Task: estimate the r²SCAN+rVV10 result for Lu3SbSe6 (space group Fdd2).
Answer: calculated density 6.82 g/cm^3, energy above the lowest-energy combination of other phases 23 meV per atom and cohesive energy (E_coh) 4.90 eV atom⁻¹

In experiments on CaSeO4 (I41/a), the density is 3.93 g/cm³ (tetragonal).
Q: What does r2SCAN give for calcium selenate (CaSeO4) (space group I41/a, No. 88)?
A: The calculated density is 4.09 g/cm^3, the energy above the lowest-energy combination of other phases is -111 meV per atom and the cohesive energy (E_coh) is 4.48 eV atom⁻¹.

Q: What does r²SCAN+rVV10 give for BaCu2SeS (space group Pnma, No. 62)?
A: The calculated density is 6.21 g/cm^3, the energy above the lowest-energy combination of other phases is -9 meV per atom and the cohesive energy (E_coh) is 4.37 eV atom⁻¹.

In the lab, AgTaO3 (perovskite type) shows a density of 9.244 g/cm³ (X-ray cell volume).
Q: What does r2SCAN give for silver tantalate (AgTaO3) (space group R-3c, No. 167)?
A: The calculated density is 9.23 g/cm^3, the energy above the lowest-energy combination of other phases is -1 meV per atom and the cohesive energy (E_coh) is 6.10 eV atom⁻¹.

Q: What does r2SCAN give for Rh6SiAsP (space group Imm2)?
A: The calculated density is 9.53 g/cm^3, the energy above the lowest-energy combination of other phases is 3 meV per atom, the cohesive energy (E_coh) is 5.55 eV atom⁻¹ and the N(EF) is 0.41 per eV per atom.

Q: What does r2SCAN give for AlGeAsO6 (space group P312)?
A: The calculated density is 5.50 g/cm^3, the energy above the lowest-energy combination of other phases is 80 meV per atom and the cohesive energy (E_coh) is 5.02 eV atom⁻¹.

Q: What does PBE give for L12 NbRu3?
A: The calculated density is 11.14 g/cm^3, the energy above the lowest-energy combination of other phases is -38 meV per atom, the cohesive energy (E_coh) is 6.95 eV atom⁻¹ and the N(EF) is 1.11 per eV per atom.

Q: What does LDA give for TbCo2Ge2 (space group I4/mmm, No. 139)?
A: The calculated density is 9.45 g/cm^3 and the N(EF) is 0.60 per eV per atom.

Q: What does r2SCAN give for Pt5AlP (space group P4/mmm, No. 123)?
A: The calculated density is 16.40 g/cm^3, the energy above the lowest-energy combination of other phases is -31 meV per atom, the cohesive energy (E_coh) is 5.72 eV atom⁻¹ and the N(EF) is 0.12 per eV per atom.

Q: What does r2SCAN give for Ruddlesden–Popper KLaTiO4?
A: The calculated density is 4.85 g/cm^3, the energy above the lowest-energy combination of other phases is -23 meV per atom and the cohesive energy (E_coh) is 6.24 eV atom⁻¹.

Task: estimate the r²SCAN+rVV10 result for AlTeI (space group Pnnm).
Answer: calculated density 4.33 g/cm^3, energy above the lowest-energy combination of other phases 7 meV per atom and cohesive energy (E_coh) 3.21 eV atom⁻¹

Task: estimate the r²SCAN+rVV10 result for YAlF6 (space group R-3).
Answer: calculated density 3.61 g/cm^3, energy above the lowest-energy combination of other phases 63 meV per atom and cohesive energy (E_coh) 5.84 eV atom⁻¹

In experiments on ZrP2 (Pnma), the density is 5.098 g/cm³ (X-ray).
Q: What does r2SCAN give for zirconium diphosphide (ZrP2) (space group Pnma, No. 62)?
A: The calculated density is 5.03 g/cm^3, the cohesive energy (E_coh) is 5.24 eV atom⁻¹ and the N(EF) is 0.13 per eV per atom.

Q: What does r2SCAN give for CaNi3Zn2 (space group P6/mmm, No. 191)?
A: The calculated density is 6.60 g/cm^3, the energy above the lowest-energy combination of other phases is -12 meV per atom, the cohesive energy (E_coh) is 3.42 eV atom⁻¹ and the N(EF) is 0.53 per eV per atom.

Task: estimate the r²SCAN+rVV10 result for BaAuP (space group P63/mmc, No. 194).
Answer: calculated density 7.98 g/cm^3, cohesive energy (E_coh) 4.23 eV atom⁻¹ and N(EF) 0.08 per eV per atom

Task: estimate the vdW-DF-cx result for ReO2I2 (space group I4/mmm, No. 139).
Answer: calculated density 6.74 g/cm^3 and N(EF) 0.804 per eV per atom